DFT results

When trigonal SnSi2Ge3 in P3m1, no. 156 is calculated with PBEsol, the mean density of states in a window of roughly ±0.4 eV centred on EF is 0.063 states/eV per atom. When a sheet of BiSbS2I2 in Pmc21 (1 layer) is calculated with PBE+D3(BJ), the ⟨dNN⟩ is 2.751 Å, the z_max − z_min of the atomic positions is 11.15 Å, the lattice parameter a is 4.116 Å and the cell parameter along the b axis is 8.764 Å. When neutral antisite P on the Cr sublattice in monoclinic CrPS4 (chromium phosphorus tetrasulfide) in C2/m, no. 12 (36-atom cell, μi = μi(pure element)) is calculated with SevenNet-l3i5 (machine-learned potential) (remark: doubtful: it includes the strain energy of another functional's geometry), the defect formation enthalpy ΔHf is 2.6 eV. We ran AM05 on the (010) surface of InSn in C2/m (8.5 Å film) (remark: doubtful: it includes the strain energy of another functional's geometry) and found that its specific surface energy is 0.4 J/m2. When a neutral Be vacancy defect (site 1 of 2) in monoclinic Be2ZnCdO4 in Pm, no. 6 (32-atom supercell) is calculated with PBE, the calculated largest energy gap near the Fermi level is 1.491 eV and the calculated energy of the lowest unoccupied state relative to the highest occupied state is 0.000 eV. When triclinic Sn2SiGeO8 in P1, no. 1 is calculated with PBE, the volume per atom is 20 Å³/atom. When the (1 0 0) surface of orthorhombic Pb3Se2Te in Immm, no. 71 (4.5 Å thick film) is calculated with PBE (remark: doubtful: the k-mesh, or the interpolation on it, may be too coarse), the specific surface energy is 0.2 J/m2. When the (11-20) surface of rhombohedral CdZn4S5 in R3m, no. 160 (7.7 Å thick film) is calculated with r2SCAN (remark: doubtful: it includes the strain energy of another functional's geometry), the specific surface energy is 0.5 J/m2. When the (1 1 0) surface of cubic Ba2AgSb in Fm-3m, no. 225 (5.8 Å thick film) is calculated with PBE (remark: doubtful: it includes the strain energy of another functional's geometry), the specific surface energy is 0.4 J/m2. When tetragonal Ba2TaZrO6 in P4/mmm, no. 123 is calculated with PBEsol, the mean density of states in a window of roughly ±0.4 eV centred on EF is 0.185 states/eV per atom. When a neutral Ag vacancy defect (next to 4 Ca and 8 Sn) in tetragonal CaHfAg2Sn4 in P4/mmm, no. 123 (32-atom supercell) is calculated with PBEsol, the mean outward displacement of first-shell atoms from the defect site is -0.009 Å and the maximum host-atom displacement is 0.086 Å. We ran PBE on CsRbNa4B2O6 in Pmm2 and found that its mean Rb–neighbor distance (24 nearest neighbors) is 3.359 Å. We ran PBE on As substituting for Si (site 2 of 9) in GeSi9C2 in P3m1 (2.78% As) and found that its mean density of states in a window of roughly ±0.4 eV centred on EF is 0.120 states/eV per atom. When the (1 0 0) surface of monoclinic WMoIn2As2 in C2/m, no. 12 (9.3 Å thick film) is calculated with PBE, the WF is 4.0 eV. We ran PBEsol on the (10-10) surface of hexagonal Sc2In in P6_3/mmc, no. 194 (12.9 Å thick film) and found that its WF is 3.8 eV. We ran r2SCAN on the (11-20) surface of hexagonal ScGa3C3 in P-6m2, no. 187 (6.9 Å thick film) and found that its electron affinity is 3.3 eV.